Computed values

Q: What does r2SCAN+rVV10 give for MnPSe4 (C2/m, #12)?
A: The G-modulus is 22.7 GPa, the modulus of elasticity in tension is 57.0 GPa, the Poisson coefficient is 0.26, the crystal density is 5.23 g/cm^3, the bulk modulus −V(∂P/∂V) is 29.9 GPa and the universal anisotropy index (5G_V/GR + KV/KR − 6) is 6.6.

Task: estimate the r2SCAN meta-GGA result for the Ba-Au-Ga compound BaAu2Ga5 (C2/m, #12).
Answer: G-modulus 26.4 GPa, modulus of elasticity in tension 70.1 GPa, Poisson coefficient 0.33, crystal density 8.76 g/cm^3, bulk modulus −V(∂P/∂V) 65.8 GPa and universal anisotropy index (5G_V/GR + KV/KR − 6) 1.2